First-principles data

Compound & Space group & Case & experimental value & Theory & Remark & Result \\
\hline
SrAuN & C2/m & - & - & r2SCAN+rVV10 & - & magnetic moment per atom 0.08 Bohr magnetons per atom \\
Ag-doped SnS (10^20.3 cm⁻³) grown at 700 °C with an anion share of 1 & - & - & - & HSE (33% exact exchange) defect energies in mass action & - & log₁₀ of the valence-band hole concentration in cm⁻³ 20.30; common logarithm of the compensating charge per cubic centimetre 17.88; chemical-potential supersaturation 0.0230 eV \\
Cu$_2$Al$_3$ & P$\bar{3}$m1 & - & - & r2SCAN meta-GGA & - & heat of formation -0.19 eV atom⁻¹ \\
Pt(100)/MgO/NiO/MgO stack strained 1% in compression & - & - & - & our DFT code (PBE) & - & workfunction 3.45 eV; ordering energy E$_{ord}$ 126 meV; film force per width F/w -19.3 N/m; ideal work of adhesion 1.69 J/m² \\
SrLa$_3$Sb$_2$ & P4/nmm & (001) surface plane & - & GGA-PBE & - & vacuum work function 2.07 eV \\
AlN: AlN with 3 N, 1 Sc and 1 Si added, and 2 Al removed, in charge state +1, structure 4ff747 & - & - & - & r2SCAN meta-GGA & - & total energy change from the initial state -0.41 eV \\
La$_2$ZrSe$_5$ & Pnma & - & - & HSE06 hybrid DFT & - & computed lowest direct bandgap 1.42 eV \\
BeSi2O5 & Ccc2 & - & - & r2SCAN meta-GGA & - & ε$_∞$ (r2SCAN) 2.44 \\
PtP$_2$ & Pnnm & - & PtP2 (Pa-3): density 9.01 g/cm³ (298 K) & r2SCAN meta-GGA & - & ρ 8.87 g/cm^3; cohesive energy of the solid 4.90 eV atom⁻¹ \\
CaTiBr$_6$ & C2 & - & - & rev-vdW-DF2 & - & cell volume per atom 31.1 A^3/atom \\
Pt/Ir/Ru(0001) at −0.6% strain, 125 °C, 1 Pa & - & - & - & VASP (RPBE) & - & minimum exchange energy with the second layer 0.60 eV; ΔE‡(OH + H) 0.52 eV; log₁₀(t$_{clean}$/s) 2.11 \\
Ti$_3$N$_4$ & C2/c & - & - & r2SCAN meta-GGA & - & cell volume per atom 10.6 A^3/atom \\
Hf$_2$Pd$_5$Au & P4/mmm & (112) surface plane & - & RPBE & - & RPBE energy barrier for dissociative chemisorption of H$_2$(g) 0.50 eV; E$_{TS}$ for H$_2$ dissociation in RPBE 0.50 eV; RPBE dissociative adsorption energy of H$_2$ (adjacent fragments) -0.28 eV \\
Zn-doped InAs (10^20 cm⁻³) grown at 700 °C with an anion share of 1 & - & - & - & VASP (PBEsol with hybrid band edges) & - & log₁₀ of the valence-band hole concentration in cm⁻³ 19.42; solid solubility as log10(atoms/cm³) 19.68; chemical-potential supersaturation 0.0524 eV \\
MnCo$_4$ZnGe$_2$ & P4/mmm & - & - & r2SCAN meta-GGA & - & cell volume per atom 11.5 A^3/atom \\
Na6CdS4 & P63mc & ion: Na, by: vacancy & - & the learned potential PET-MAD (on structures that it relaxed and DFT didn't) & - & vacancy-mediated Na migration barrier (MLIP) 0.27 eV; ML-potential V_Na diffusion barrier E$_{mig}$ for transport in all three directions 0.28 eV \\
Tl2Sr3Pb2F12 & C2/m & - & - & r2SCAN meta-GGA & - & computed band-gap energy 4.30 eV \\
ScCu$_2$P$_2$ & P$\bar{3}$m1 & (01$\bar{1}$1) surface plane & - & RPBE & on (01−11), nearest to P & RPBE energy barrier for dissociative chemisorption of H$_2$(g) 1.02 eV; E$_{TS}$ for H$_2$ dissociation in RPBE 1.02 eV; RPBE dissociative adsorption energy of H$_2$ (adjacent fragments) 0.02 eV \\
Na$_2$CaCl$_4$ & Imma & - & - & r2SCAN+rVV10 & - & ρ 2.02 g/cm^3; formation energy with respect to competing phases 33 meV/atom; cohesive energy of the solid 3.79 eV atom⁻¹ \\
Te$_3$I & C2/m & - & - & rev-vdW-DF2 & - & cell volume per atom 35.0 A^3/atom \\
In$_4$TiGe$_3$O$_{14}$ & P2$_1$/m & - & - & r2SCAN meta-GGA & - & cell volume per atom 10.7 A^3/atom \\
Tl$_2$Sn$_2$S$_3$ & C2/c & - & Tl2Sn2S3 (monoclinic): density 6.54 g/cm³ & r2SCAN+rVV10 & - & ρ 6.44 g/cm^3; formation energy with respect to competing phases -9 meV/atom; cohesive energy of the solid 3.47 eV atom⁻¹ \\
La$_2$TiTeS$_4$ & Pnma & - & - & r2SCAN+rVV10 & - & magnetic moment per atom 0.00 Bohr magnetons per atom \\
Pb$_3$BrF$_5$ & R3m & - & - & r2SCAN meta-GGA & - & computed band-gap energy 4.19 eV \\